1. VSi (Fm-3m): OFR2 formation energy from the elements 0.0 eV atom⁻¹
2. stannous bromide (SnBr2) (Pnma, no. 62): r2SCAN+rVV10 formation energy from the elements -1.0 eV atom⁻¹ [experimental value: formation enthalpy = -63.6 kcal/mol (single crystal, 298 K)]
3. calcium hexafluorotitanate (CaTiF6) (Fm-3m, no. 225): vdW-DF-C09 formation energy from the elements -3.8 eV atom⁻¹
4. AgCu2 (P63/mmc, no. 194): vdW-DF2 (remark: doubtful: it includes the strain energy of another functional's geometry) formation energy from the elements 0.3 eV atom⁻¹